Simulation summary

## copper in #225, substitutional-interstitial Al-N pair (Al on the Cu site), supercell of 108 sites, pair distance 3.23 Å, 3 shared host neighbours, N with 6 neighbouring Cu
RPBE on rescaled r2SCAN geometries results
remark: not checked against measurements
binding energy (positive if they attract): -0.050 eV